Within transition-state theory on r2SCAN+rVV10, the reaction O-H* + CoCp2 → O-Co(C5H5)* + CpH (CoCp2 = bis(cyclopentadienyl)cobalt) at a full inhibitor layer of bis(dimethylamino)dimethylsilane (bound by SiMe2(NMe2)2 + H* → SiC4H12N* + C2H7N; 0.7 per nm²) on methylated a-SiO₂ (SiOCH model) with 2.8 Si-CH₃ and 1.4 OH per nm² (1.45 nm² supercell, gas pressure 10 Pa) (remark: not checked against measurements; one patch of a glass that a learned potential made; the slab may have a lower form; with estimated vibrations) is found to have a Arrhenius activation energy of desorption of the gaseous product (250 °C) of 1.17 eV, a log10 of the prefactor of desorption of the gaseous product in s⁻¹ (250 °C) of 19.2 and a log10 of the rate constant of desorption of the gaseous product in s⁻¹ (250 °C) of 7.9.

Within transition-state theory on optB88-vdW//r2SCAN+rVV10, the reaction N-H* + AlMe3 → N-AlMe2* + CH4 (AlMe3 = trimethylaluminium) on amorphous Si₃N₄ with 4.3×10¹⁴ cm⁻² NH₂ and 4.3×10¹⁴ cm⁻² NH (1.16 nm² supercell, gas pressure 10 Pa) (remark: not checked against measurements; its edge-sharing tetrahedra may be unusually reactive; one patch of a glass that a learned potential made; the slab has a lower form) is found to have a Arrhenius activation energy of desorption of the gaseous product (250 °C) of 0.10 eV and a log10 of the rate constant of desorption of the gaseous product in s⁻¹ (250 °C) of 12.5.

Within transition-state theory on r2SCAN+rVV10, the reaction MoOF5* + H2 → MoHOF4* + HF on amorphous HfO₂ substrate (OH coverage 6.7 nm⁻²) bearing the MoF₅* and F* fragments of MoF₆ in a relaxed configuration where Mo has pulled one O off the surface (1.19 nm² supercell, gas pressure 10 Pa) (remark: not checked against measurements; one patch of a glass that a learned potential made; the precursor's own reaction is doubtful; with estimated vibrations) is found to have a Arrhenius activation energy of desorption of the gaseous product (250 °C) of 0.67 eV, a log10 of the prefactor of desorption of the gaseous product in s⁻¹ (250 °C) of 15.8 and a log10 of the rate constant of desorption of the gaseous product in s⁻¹ (250 °C) of 9.4.